With PBEsol, we obtain for Li2MoF6 [P312, No. 149] a N(E) within ~0.2 eV of EF of 0.858 states/eV per atom, a spin polarization near the Fermi level of 100 % and a highest spin moment of any atom of 1.679 μ_B.